{"compound": "YAl2N3", "space_group": "#36", "system": "V_{N}^0 defect (3-fold site), 36-atom cell, from the pure elements", "method": "DFT (PBEsol)", "formation energy [eV]": 4.64}
{"compound": "Ti2Ni2AlP", "space_group": "#160", "system": "V_{Ti}^0 defect (10-fold site), 24-atom cell, from the pure elements", "method": "PET-OMat-S (machine-learned potential)", "formation energy [eV]": 3.34}
{"compound": "Si3CGe2", "space_group": "#156", "system": "Cu_{i}^0 defect, 36-atom cell, from the pure elements", "method": "PET-OMat-S (machine-learned potential)", "formation energy [eV]": -0.31}
{"compound": "Ta8C5", "space_group": "#166", "system": "V_{C}^0 defect (site 3 of 3), 26-atom cell, Ta-rich", "method": "DFT (PBE)", "formation energy [eV]": 0.12}
{"compound": "Ti3Co3Ge2Si", "space_group": "#143", "system": "V_{Ge}^0 defect (next to 6 Co and 3 Ti), 27-atom cell, from the pure elements", "method": "PW91", "remark": "doubtful: it includes the strain energy of another functional's geometry", "formation energy [eV]": 2.12}
{"compound": "Th2CeO6", "space_group": "#71", "system": "V_{Ce}^0 defect, 36-atom cell, from the pure elements", "method": "PET-OMat-S (machine-learned potential)", "formation energy [eV]": 16.35}
{"compound": "theta-CuGa2", "system": "V_{Ga}^0 defect, 24-atom cell, Ga-rich", "method": "DFT-LDA", "remark": "doubtful: it includes the strain energy of another functional's geometry", "formation energy [eV]": 1.50}
{"compound": "RuO2", "space_group": "P42/mnm", "system": "neutral F interstitial, 24-atom cell, O-rich", "method": "SevenNet-0 (machine-learned potential)", "formation energy [eV]": 0.17}